Calculations on cubic RhCoHgAl (F-43m, cubic) with DFT-r2SCAN (remark: doubtful: the cells may be in different spin or electronic states, so their differences needn't come from the stated change) yield a mean density of states in a window of roughly ±0.2 eV centred on EF of 0.546 states/eV per atom, an average electron speed at the Fermi level of 6.091 10⁵ m/s, a G_VRH of 28.44 GPa, a Hill-averaged Young's modulus of 80.26 GPa, a second-order elastic constant C11 of 168.5 GPa and a second-order elastic constant C12 of 141.5 GPa.
With DFT (LDA), we obtain for tetragonal TaCo (P4/mmm, tetragonal) (remark: not the ground state) a mean density of states in a window of roughly ±0.2 eV centred on EF of 1.570 states/eV per atom, an average electron speed at the Fermi level of 3.400 10⁵ m/s, a spin polarisation of the electronic states near the Fermi level of -7.80 % and a highest spin moment of any atom of 0.202 μ_B.
Calculations on beta-manganese monoboride ((010) biaxial strain, ε = +1.5%) with r2SCAN-L yield a mean density of states in a window of roughly ±0.2 eV centred on EF of 0.339 states/eV per atom, a spin polarisation of the electronic states near the Fermi level of 17.29 % and a highest spin moment of any atom of 2.181 μ_B.
Calculations on monoclinic Nb2Au (C2/m, monoclinic) with r2SCAN-L yield a mean density of states in a window of roughly ±0.2 eV centred on EF of 0.917 states/eV per atom.